Simulation summary

At the r2SCAN with HSE06 band edges level, aluminum at the tin position (Al_Sn) in Ba6SnNb4O18 (R-3m, No. 166) (growth conditions most conducive to defect formation) shows an E_form at the VBM (q = -1) of 2.76 eV. At the r2SCAN+U shifted to the HSE06 gap level, Cu3TiO4 (C2/m) shows a RI (long-wavelength limit) of 2.47, a high-frequency relative permittivity of 6.11, a refractive index n (λ = 589 nm) of 2.80, a long-wavelength birefringence of 0.276, a Δn(589 nm) of 0.426 and an absorption threshold for vertical transitions at α = 1 μm⁻¹ of 2.33 eV. At the r2SCAN+rVV10 level, SrSbTe2F (P4/nmm, No. 129) shows an E_f of -1.72 eV atom⁻¹. According to r2SCAN+rVV10 with HSE06 band edges, Fd-3m Si(100) on Fm-3m PbSe(100) (remark: this method missed its lab check) has a conduction-band edge of Si above that of PbSe of 0.65 eV. According to r2SCAN, amorphous Cu0.5Zr0.29Au0.11Si0.1 (remark: a learned potential made the glass; the density missed its lab check) has a modulus of elasticity of 91.804 GPa, a mean coordination by solid-angle shells of 11.823 and a mean bond length by solid-angle shells of 2.788 Å. According to r2SCAN, IrPtZn4Si2 (P-6m2, No. 187) has an EFG tensor eigenvalue Vzz for Ir of 11.4 ×10²¹ V/m², an asymmetry parameter η of the Ir EFG tensor of 0.00, an Ir quadrupolar coupling constant CQ (absolute value) of 224 MHz, a position of the highest-frequency peak in the iridium NQR spectrum of 112 MHz, an EFG tensor eigenvalue Vzz for Pt of 13.8 ×10²¹ V/m² and an asymmetry parameter η of the Pt EFG tensor of 0.00. At the r2SCAN level, SrNiPtAl5 (Imm2) shows an EFG tensor eigenvalue Vzz for Pt of 2.50 ×10²¹ V/m² and an asymmetry parameter η of the Pt EFG tensor of 0.01. According to r2SCAN+rVV10, AuIrTe4 (P2/m, No. 10) has an Ir quadrupolar coupling constant CQ (absolute value) of 153 MHz and a position of the highest-frequency peak in the iridium NQR spectrum of 77.8 MHz. At the r2SCAN+rVV10 with HSE06 band edges level, trigonal GeO2(10-11) deposited on cubic C(110) (remark: this method missed its lab check) shows a valence-band edge of GeO2 above that of C of -2.54 eV and a conduction-band edge of GeO2 above that of C of -2.41 eV. At the r2SCAN level, Na4CoIr3S8 (R-3m) shows an EFG tensor eigenvalue Vzz for Ir of 10.7 ×10²¹ V/m² and an asymmetry parameter η of the Ir EFG tensor of 0.61. According to r2SCAN with HSE06 band edges, niobium at the titanium position (Nb_Ti) in anatase (TiO2) (growth conditions most conducive to defect formation) (remark: further charges may be stable) has a formation energy with the Fermi level at midgap of -1.62 eV. According to r2SCAN, MgGaON (Pca21) (remark: signs depend on the cell's orientation) has a d31 coefficient for second-harmonic generation of -0.20 pm/V. According to r2SCAN + SOC, holes in Bi2TeS2 (R3m, No. 160) (remark: The undoped crystal's own electrons and holes change the coefficient by 10 μV/K or more up to 10¹⁸ per cm³ at 300 K, up to 10¹⁹ at 600 K and up to 10²⁰ at 900 K, and the second set's often at heavier doping and lower temperature too. Those values, of which some even have their sign reversed, hang on the gap, and on giving electrons and holes the same relaxation time. r2SCAN usually makes a gap too narrow. HSE06 gives these bands a gap of 0.31 eV) has a 600 K Seebeck coefficient when doped to 1e+18 carriers per cubic centimeter of -34 μV/K. At the r2SCAN+rVV10 with HSE06 band edges level, PdSe2(001) with a TiGe2(001) overlayer (remark: this method failed a lab check: a barrier's change between two metals on one substrate) shows an n-SBH of 0.31 eV. At the r2SCAN+rVV10 with HSE06 band edges level, niobium at the hafnium position (Nb_Hf) in trigonal HfMo2O8 (P-31c, No. 163) (defect at 4f (1/3, 2/3, 0.03), optimal synthesis conditions for its formation) shows an E_form at the VBM (q = +1) of -2.70 eV, an E_form at the VBM (q = 0) of 0.97 eV and an E_form at the VBM (q = -1) of 5.27 eV. According to r2SCAN + SOC, electrons in HfP2 (Pnma) (remark: The undoped crystal's own electrons and holes change the coefficient by 10 μV/K or more up to 10²¹ per cm³ at 300 K, up to 10²¹ at 600 K and up to 10²¹ at 900 K, and the second set's often at heavier doping and lower temperature too. Those values, of which some even have their sign reversed, hang on the overlap, and on giving electrons and holes the same relaxation time. r2SCAN can close a real gap. HSE06 gives these bands no gap) has a 300 K Seebeck coefficient when doped to 1e+18 carriers per cubic centimeter of 1 μV/K, a 300 K Seebeck coefficient when doped to 1e+19 carriers per cubic centimeter of 2 μV/K and a 300 K Seebeck coefficient when doped to 1e+20 carriers per cubic centimeter of 2 μV/K. According to r2SCAN, Y2Ir2Ga3 (C2/m, No. 12) has an EFG tensor eigenvalue Vzz for Ir of 16.1 ×10²¹ V/m², an asymmetry parameter η of the Ir EFG tensor of 0.65, an Ir quadrupolar coupling constant CQ (absolute value) of 318 MHz and a position of the highest-frequency peak in the iridium NQR spectrum of 170 MHz. According to r2SCAN+rVV10, Sr6ZnN (C2/m) has an EFG tensor eigenvalue Vzz for Zn of -4.40 ×10²¹ V/m², an asymmetry parameter η of the Zn EFG tensor of 0.24, a Zn quadrupolar coupling constant CQ (absolute value) of 13.0 MHz, a position of the highest-frequency peak in the zinc NQR spectrum of 3.85 MHz, an EFG tensor eigenvalue Vzz for N of 0.29 ×10²¹ V/m² and an asymmetry parameter η of the N EFG tensor of 0.81. According to HSE06 + SOC, ZrAs2 (Pnma) has an undoped Seebeck coefficient at 300 K in the density-of-states scattering model of 2 μV/K. At the r2SCAN + SOC level, Fe2Pd3Pt4 (C2/m, No. 12) shows an orbital moment μL of Fe for spins parallel to [1 0 −0.07] of 0.083 Bohr magnetons and a Fe orbital moment for magnetization along the b axis of 0.081 Bohr magnetons. According to r2SCAN + SOC, Zr4Fe4Si7 (I4/mmm, No. 139) has an orbital contribution to the Fe magnetic moment with spins oriented along the c axis of 0.043 Bohr magnetons and an orbital contribution to the Fe magnetic moment with spins oriented along the a axis of 0.051 Bohr magnetons. According to r2SCAN + SOC, SrMn(PO4)2 (P-3, No. 147) has a MAE/V of 0.0082 MJ/m³ and a magneto-crystalline anisotropy energy E_MCA of 0.0073 meV per magnetic atom. According to r2SCAN+rVV10, MnSb(10-10) on top of NbAs(001) (remark: the work of separation and contact potential missed their lab checks) has a work of separation W_sep of 0.67 J/m² and a CPD of 0.23 eV. At the r2SCAN+rVV10 shifted to the HSE06 gap level, K4Os2OCl10 (I4/mmm, No. 139) shows a computed offset of the absorption onset above the band gap of 0.28 eV, a direct absorption coefficient at 589 nm of 20 per μm and an ideal PCE at 0.5 μm absorber thickness (direct transitions only) of 15.2 %.